1. Rh in Fm-3m, randomly placed Ag atoms on Rh sites, 2.9 per 100 lattice sites: r2SCAN on PBEsol geometries approximate percentage of the projected density of states at EF on Rh atoms 99 %, approximate percentage of the projected density of states at EF on Ag atoms 1 %
2. TiSi2 (titanium disilicide) in Fddd, randomly distributed substitutional S on Si sites, 2.9 per 100 lattice sites, or 4% of the Si sites: r2SCAN on PBEsol geometries approximate percentage of the projected density of states at EF on Ti atoms 82 %, approximate percentage of the projected density of states at EF on Si atoms 17 %, approximate percentage of the projected density of states at EF on S atoms 1 %